DFT results

Compound  System  Functional  Remark  Result
bare Mo(110)  reaction [C2H5O]* + HfCl4 → Cl* + [C2H5O]HfCl3 at a full inhibitor layer of ethanol (bound by EtOH → C2H5O* + ½ H2; 5.9 per nm²), less one molecule per cell,, 1.54 nm² cell, gas at 10 Pa  transition-state theory on optB88-vdW//r²SCAN+rVV10  not checked against measurements; from a constrained structure, not a true saddle; the reference layer relaxed to a lower form; the top may be a constrained point on the way into the layer; with estimated vibrations  log10 of the reverse rate constant in s⁻¹ (250 °C) 1.8; log10 of the reaction probability per collision (250 °C) -8.2
clean Ru(0001)  reaction C4H11OSi* + H2O → SiMe3(OMe) + OH* at a full inhibitor layer of methoxytrimethylsilane (bound by SiMe3(OMe) → SiC4H11O* + ½ H2; 2.5 per nm²), at a gas pressure of 10 Pa, in a 1.57 nm² simulation cell  transition-state theory on optB88-vdW//r²SCAN+rVV10  r2SCAN+rVV10 missed its lab check on layers' densities and losses; some of the layer's molecules broke further as it was packed  log10 of the reverse rate constant in s⁻¹ (250 °C) 5.9; Arrhenius activation energy of desorption of the gaseous product (250 °C) 0.80 eV; log10 of the rate constant of desorption of the gaseous product in s⁻¹ (250 °C) 10.7; log10 of the reaction probability per collision (250 °C) -6.2
a-HfO2 with a surface OH coverage of 6.7 per nm²  reaction O-H* + Hf(NEtMe)4 → O-Hf(NEtMe)3* + HNEtMe (Hf(NEtMe)4 = tetrakis(ethylmethylamido)hafnium) at a full inhibitor layer of aniline (bound by aniline + OH* → C6H6N* + H2O; 4.2 per nm²), at a gas pressure of 10 Pa, in a 1.19 nm² simulation cell  transition-state theory on HSE06-D3(BJ)//r²SCAN+rVV10  not checked against measurements; a surface atom is drawn up, over an unknown barrier; an unconfirmed saddle; one patch of a glass that a learned potential made; with estimated vibrations  log10 of the reverse rate constant in s⁻¹ (250 °C) 0.1; log10 of the reaction probability per collision (250 °C) -26.5
bare W(110)  reaction Ru(tmm)(CO)3 → Ru(tmm)(CO)2* + CO* (Ru(tmm)(CO)3 = tricarbonyl(trimethylenemethane)ruthenium) at a full inhibitor layer of trimethoxy(propyl)silane (bound by Si(nPr)(OMe)3 → SiC5H13O2* + CH2O* + ½ H2; 2.0 per nm²), 1.48 nm² cell, gas at 10 Pa  transition-state theory on r²SCAN+rVV10  not checked against measurements; a spectator ligand has slipped on or left its metal; from a constrained structure, not a true saddle; other bonds change too; the inhibitors move aside, over an unknown barrier; the top may be a constrained point on the way into the layer; with estimated vibrations  log10 of the reverse rate constant in s⁻¹ (250 °C) 1.2
OH-terminated wz-CoO(0001), 5.7 bridge-bonded OH per nm², a model for cobalt's native oxide  reaction [C4H9S]* + MoCl5 → Cl* + [C4H9S]MoCl4 at a full inhibitor layer of butanethiol (bound by BuSH + OH* → C4H9S* + H2O; 5.7 per nm²), less one molecule per cell,, at a gas pressure of 10 Pa, in a 1.40 nm² simulation cell  transition-state theory on HSE06-D3(BJ)//r²SCAN+rVV10  not checked against measurements; from a constrained structure, not a true saddle; in the adsorbed product the ligand only bridges to the surface; its electronic state is in doubt; other bonds change too; the top may be a constrained point on the way into the layer; with estimated vibrations  log10 of the reverse rate constant in s⁻¹ (400 °C) 0.5
a-Ta2O5 with a surface OH coverage of 4.7 per nm²  reaction O-H* + MoOCl4 → O-MoOCl3* + HCl, at a gas pressure of 10 Pa, in a 1.27 nm² simulation cell  transition-state theory on r²SCAN+rVV10  this method missed its lab check on sticking probabilities; a lower path may exist; a proton moves first, over the path's highest saddle; one patch of a glass that a learned potential made; other bonds change too; the slab has a lower form  log10 of the reverse rate constant in s⁻¹ (250 °C) 7.3; log10 of the reaction probability per collision (250 °C) 0.0
a-Si3N4 surface bearing 4.3 NH2 groups and 4.3 NH groups per nm²  reaction N-H* + WOCl4 → N-WOCl3* + HCl, at a gas pressure of 10 Pa, in a 1.16 nm² simulation cell  transition-state theory on r²SCAN+rVV10  this method missed its lab check on sticking probabilities; its edge-sharing tetrahedra may be unusually reactive; one patch of a glass that a learned potential made; the saddle may be that of another motion; the slab has a lower form  log10 of the reverse rate constant in s⁻¹ (250 °C) 12.3; log10 of the reaction probability per collision (250 °C) 0.0
TiN (100), bare  reaction [C4H4N]* + Ru(tmm)(CO)3 → [C4H4N]Ru(tmm)(CO)2* + CO (Ru(tmm)(CO)3 = tricarbonyl(trimethylenemethane)ruthenium) at a full inhibitor layer of pyrrole (bound by pyrrole → C4H4N* + ½ H2; 3.9 per nm²), at a gas pressure of 10 Pa, in a 1.78 nm² simulation cell  transition-state theory on r²SCAN+rVV10  not checked against measurements; a higher saddle may lie on the way; from a constrained structure, not a true saddle; other bonds change too; with estimated vibrations  log10 of the reverse rate constant in s⁻¹ (250 °C) 3.4
a-Al2O3 with a surface OH coverage of 7.2 per nm²  reaction O-H* + SiH4 → O-SiH3* + H2, at a gas pressure of 10 Pa, in a 1.11 nm² simulation cell  transition-state theory on r²SCAN+rVV10  this method missed its lab check on sticking probabilities; a higher saddle may lie on the way; an unconfirmed saddle; an upper limit; from a constrained structure, not a true saddle; one patch of a glass that a learned potential made; other bonds change too; the slab has a lower form  log10 of the reverse rate constant in s⁻¹ (250 °C) 0.8; log10 of the reaction probability per collision (250 °C) -6.4
clean Pt(111)  reaction MoCp2H2 → MoH2(C5H5)* + C5H5* (MoCp2H2 = bis(cyclopentadienyl)dihydridomolybdenum), at a gas pressure of 10 Pa, in a 1.07 nm² simulation cell  transition-state theory on optB88-vdW//r²SCAN+rVV10  r2SCAN+rVV10 missed its lab check on sticking probabilities; a higher saddle may lie on the way; its electronic state is in doubt; the path was followed in a higher electronic state  log10 of the reverse rate constant in s⁻¹ (250 °C) 6.5; log10 of the reaction probability per collision (250 °C) 0.0
amorphous SiO2 with 4.1 OH per nm²  reaction Ru(chd)(CO)3 → Ru(chd)(CO)2* + CO (Ru(chd)(CO)3 = tricarbonyl(1,3-cyclohexadiene)ruthenium) at a full inhibitor layer of (dimethylamino)trimethylsilane (bound by SiMe3(NMe2) + H* → SiC3H9* + C2H7N; 2.8 per nm²), less one molecule per cell,, 1.45 nm² cell, gas at 10 Pa  transition-state theory on rev-vdW-DF2//r²SCAN+rVV10  not checked against measurements; a product has no bond to the surface, and might desorb; one patch of a glass that a learned potential made; the slab has a lower form; with estimated vibrations  log10 of the reverse rate constant in s⁻¹ (250 °C) 11.4; Arrhenius activation energy of desorption of the gaseous product (250 °C) 0.14 eV; log10 of the rate constant of desorption of the gaseous product in s⁻¹ (250 °C) 12.1
clean Cu(111)  reaction C5HF6O2* + H2 → Hhfac + H* at a full inhibitor layer of hexafluoroacetylacetone (enol) (bound by Hhfac → C5HO2F6* + ½ H2; 2.7 per nm²), at a gas pressure of 10 Pa, in a 1.48 nm² simulation cell  transition-state theory on rev-vdW-DF2//r²SCAN+rVV10  r2SCAN+rVV10 missed its lab check on layers' densities and losses; a lower path may exist  log10 of the reverse rate constant in s⁻¹ (250 °C) 4.4; log10 of the reaction probability per collision (250 °C) -8.1